First-principles data

| Formula | Case | Theory | Remark | Result |
|---|---|---|---|---|
| m-ZrO₂ (011) slab in vacuum (P21/c, 3 cation layers) | bare surfaces | r2SCAN+rVV10 | not checked against measurements | mean d(M–O_2c) on the lower-E_vac face 2.00 Å; mean Bader charge on O atoms coordinated by 2 cations on the lower-vacuum-level face -1.25 e; mean d(M–O_3c) on the lower-E_vac face 2.17 Å; mean Bader charge on O atoms coordinated by 3 cations on the lower-vacuum-level face -1.33 e |
| vacuum-separated HfO₂ (100) slab containing 6 cation planes and constructed from the non-centrosymmetric orthorhombic structure (space group Pca2_1) | polar c axis, 1×2 supercell, clean surfaces | r2SCAN+rVV10 | not checked against measurements | average surface M–O_2c bond length 2.01 Å; average q_Bader of surface O bound to 2 cations -1.27 e; average surface M–O_3c bond length 2.07 Å; average q_Bader of surface O bound to 3 cations -1.30 e; average surface M–O_4c bond length 2.22 Å; average q_Bader of surface O bound to 4 cations -1.34 e |